First-principles data

amorphous Ga-Zn oxide (Ga:Zn = 2:1), Zn atom (bonded to 4 O at 1.89 to 2.12 Å), defect-free, quenched sample 6 / HSE06 on r²SCAN geometries (remark: such values missed their lab check; a learned potential made the glass; the sign means little, as η is near 1) / C_Q (e²qQ/h) of ⁶⁷Zn 18.3 MHz